DFT results

A Zr atom (bonded to 6 O at 2.07 to 2.31 Å and 1 F at 2.16 Å; bonded to the added F; 2.8 Å into the orthorhombic Hf0.5Zr0.5O2 from the electrode's outer plane that the polarization points towards) at interstitial F (1.1 Å outside the electrode's outer plane that the polarization points towards) in a stack of TiN(111)/orthorhombic Hf0.5Zr0.5O2/TiN(111) stack was studied in PBEsol ΔSCF on r2SCAN geometries (remark: atoms' shifts narrowly missed their lab check; one small model of the interface; the stack's own moments are left out; a final state screened by an electron from the metal, up to 1 eV under the poorly screened one; the oxide's binding energies are probably too high), where its Zr 3d core-level shift relative to the free ZrF4 molecule (solid BE from E_F, molecular BE from E_vac) equals -9.10 eV.